crystal; space group; functional; remark; result; measured
monoclinic PbSn2GeTe4; Cm; r2SCAN+rVV10; -; "r2SCAN phonon thermal conductivity in the a direction at room temperature from Boltzmann transport theory 1.14 W/m-K; lattice contribution to the thermal conductivity along b at room temperature (Boltzmann transport, r2SCAN meta-GGA) 1.22 W/m-K; lattice thermal conductivity κL in the c direction at room temperature from the phonon BTE with the r2SCAN functional 1.08 W/m-K; r2SCAN BTE mean free path Λ50 at 50% thermal conductivity accumulation at room temperature 5.4 nm; lattice contribution to the thermal conductivity at room temperature (directional average, single isotope per element, r2SCAN + BTE) 1.15 W/m-K; four-phonon scattering fraction for heat-carrying modes at room temperature from the Boltzmann transport equation with r2SCAN 15.9 %"; -
Sr3La4O9; Cc; r²SCAN; -; "r2SCAN phonon thermal conductivity in the a direction at room temperature from Boltzmann transport theory 2.44 W/m-K; lattice contribution to the thermal conductivity along b at room temperature (Boltzmann transport, r2SCAN meta-GGA) 2.43 W/m-K; lattice thermal conductivity κL in the c direction at room temperature from the phonon BTE with the r2SCAN functional 2.39 W/m-K; r2SCAN BTE mean free path Λ50 at 50% thermal conductivity accumulation at room temperature 23.6 nm; lattice contribution to the thermal conductivity at room temperature (directional average, single isotope per element, r2SCAN + BTE) 2.41 W/m-K; four-phonon scattering fraction for heat-carrying modes at room temperature from the Boltzmann transport equation with r2SCAN 7.5 %"; -
rhombohedral Zn2Sc2O5; R3m; r²SCAN; -; "r2SCAN phonon thermal conductivity in the a direction at room temperature from Boltzmann transport theory 11.86 W/m-K; lattice contribution to the thermal conductivity along b at room temperature (Boltzmann transport, r2SCAN meta-GGA) 11.86 W/m-K; lattice thermal conductivity κL in the c direction at room temperature from the phonon BTE with the r2SCAN functional 8.16 W/m-K; r2SCAN BTE mean free path Λ50 at 50% thermal conductivity accumulation at room temperature 32.8 nm; lattice contribution to the thermal conductivity at room temperature (directional average, single isotope per element, r2SCAN + BTE) 10.81 W/m-K; four-phonon scattering fraction for heat-carrying modes at room temperature from the Boltzmann transport equation with r2SCAN 8.2 %"; -
tetragonal Al2BiAs; I-42d; r2SCAN+rVV10; -; "r2SCAN phonon thermal conductivity in the a direction at room temperature from Boltzmann transport theory 20.30 W/m-K; lattice contribution to the thermal conductivity along b at room temperature (Boltzmann transport, r2SCAN meta-GGA) 20.30 W/m-K; lattice thermal conductivity κL in the c direction at room temperature from the phonon BTE with the r2SCAN functional 17.16 W/m-K; r2SCAN BTE mean free path Λ50 at 50% thermal conductivity accumulation at room temperature 356.3 nm; lattice contribution to the thermal conductivity at room temperature (directional average, single isotope per element, r2SCAN + BTE) 19.25 W/m-K; four-phonon scattering fraction for heat-carrying modes at room temperature from the Boltzmann transport equation with r2SCAN 10.7 %"; -
trigonal Ca6CBi2; P-3m1; r²SCAN; without scattering by electrons; "r2SCAN phonon thermal conductivity in the a direction at room temperature from Boltzmann transport theory 1.31 W/m-K; lattice contribution to the thermal conductivity along b at room temperature (Boltzmann transport, r2SCAN meta-GGA) 1.31 W/m-K; lattice thermal conductivity κL in the c direction at room temperature from the phonon BTE with the r2SCAN functional 2.42 W/m-K; lattice contribution to the thermal conductivity at room temperature (directional average, single isotope per element, r2SCAN + BTE) 1.70 W/m-K; κL along the highest-κ direction at room temperature (r2SCAN, BTE) 2.42 W/m-K"; -
rhombohedral ZnCo2O4; R3m; r²SCAN; without scattering by electrons or spins; "r2SCAN phonon thermal conductivity in the a direction at room temperature from Boltzmann transport theory 21.23 W/m-K; lattice contribution to the thermal conductivity along b at room temperature (Boltzmann transport, r2SCAN meta-GGA) 21.23 W/m-K; lattice thermal conductivity κL in the c direction at room temperature from the phonon BTE with the r2SCAN functional 18.50 W/m-K; lattice contribution to the thermal conductivity at room temperature (directional average, single isotope per element, r2SCAN + BTE) 20.66 W/m-K; κL along the highest-κ direction at room temperature (r2SCAN, BTE) 21.23 W/m-K"; -
6H-SiC; P63mc; r²SCAN; -; "r2SCAN phonon thermal conductivity in the a direction at room temperature from Boltzmann transport theory 420.67 W/m-K; lattice contribution to the thermal conductivity along b at room temperature (Boltzmann transport, r2SCAN meta-GGA) 420.67 W/m-K; lattice thermal conductivity κL in the c direction at room temperature from the phonon BTE with the r2SCAN functional 267.18 W/m-K; r2SCAN BTE mean free path Λ50 at 50% thermal conductivity accumulation at room temperature 640.8 nm; lattice contribution to the thermal conductivity at room temperature (directional average, single isotope per element, r2SCAN + BTE) 416.96 W/m-K; four-phonon scattering fraction for heat-carrying modes at room temperature from the Boltzmann transport equation with r2SCAN 1.1 %"; thermal conductivity = 490 W/(m K) (6H, single crystal, in the basal plane, 300 K, high purity), thermal conductivity = 273 W/(m K) (6H, single crystal, along c, 300 K, semi-insulating)
tetragonal Mg2HgZn2Se5; I-4m2; r2SCAN+rVV10; -; "r2SCAN phonon thermal conductivity in the a direction at room temperature from Boltzmann transport theory 3.23 W/m-K; lattice contribution to the thermal conductivity along b at room temperature (Boltzmann transport, r2SCAN meta-GGA) 3.23 W/m-K; lattice thermal conductivity κL in the c direction at room temperature from the phonon BTE with the r2SCAN functional 0.96 W/m-K; r2SCAN BTE mean free path Λ50 at 50% thermal conductivity accumulation at room temperature 14.0 nm; lattice contribution to the thermal conductivity at room temperature (directional average, single isotope per element, r2SCAN + BTE) 2.56 W/m-K; four-phonon scattering fraction for heat-carrying modes at room temperature from the Boltzmann transport equation with r2SCAN 24.2 %"; -